- α-cristobalite SiO2(101) with 4.9 single silanols per nm², band of the Si-O stretch of OH bonded to Si (mixed with the bend of OH bonded to Si; motion of the slab's own bonds; 4 modes per cell) at the reacting site before the step O-H* + Ru(EtCp)(dmpd) → O-Ru(EtCp)* + Hdmpd (dmpd = 2,4-dimethylpentadienyl), 1.6 nm² cell: rev-vdW-DF2 (remark: such values missed their lab check in r2SCAN+rVV10) harmonic wavenumber (intensity-weighted mean) 893 cm-1
- Si, (Au_Si + N_Si) complex, charge -1, Cs symmetry, local vibrational mode: the highest of 2: PBEsol at r2SCAN's lattice harmonic wavenumber (64-site cell, one k-point) 636 cm-1
- α-Al2O3, H_i center, charge +1, C1 symmetry, local vibrational mode: the highest of 3, mainly a stretch of O-H: HSE06 at r2SCAN's lattice (remark: rough, as the stretch pulls hard on its neighbours) harmonic wavenumber 3223 cm-1
- β-Si3N4, (Mg_Si + Si_N) complex, charge 0, Cs symmetry, local vibrational mode: the only one, mostly of atoms other than the defect's Si, in a phonon gap: PBEsol at r2SCAN's lattice (remark: its lab check passed, but had no case like this) harmonic wavenumber 786 cm-1
- GaAs, (As_Ga + Be_Ga) complex, charge -1, Cs symmetry, local vibrational mode: the 2nd highest of 3: RPBE at r2SCAN's lattice harmonic wavenumber (64-site cell, one k-point) 521 cm-1
- otherwise H-saturated Ge(110) surface, band of the bend of GeH bonded to three Ge (4 modes per cell) at the reacting site before the step SiH3* → SiH* + H2(g) (at two bonded surface atoms (Ge-SiH3 and Ge-H)), lateral cell size 1.4 nm²: GGA-PBEsol harmonic wavenumber (intensity-weighted mean) 536 cm-1
- 4H-SiC, (Cl_C + P_C) complex, 4H polytype, charge -1, C1 symmetry, local vibrational mode: the 2nd highest of 2, in a phonon gap: r²SCAN (remark: its lab check passed, but had no case like this) harmonic wavenumber 646 cm-1
- baddeleyite-type HfO2, (C_O + S_O) complex, charge -2, at a 4-fold site of O and a 3-fold site of O, C1 symmetry, local vibrational mode: the only one: PBEsol at r2SCAN's lattice (remark: its lab check passed, but had no case like this; may lie within the host's longitudinal optical band) harmonic wavenumber 846 cm-1
- clean Si0.25Ge0.75(001)-2×1, band of the Si-H stretch of SiH3 bonded to Si (the lower in wavenumber of 2 such; one mode per cell) at the reacting site after the step Si2H6(g) → Si2H5* + H* (at the two atoms of one dimer (bare Si and bare Si)), 2.5 nm² cell: GGA-PBEsol (remark: the product may have lower forms) harmonic wavenumber 1743 cm-1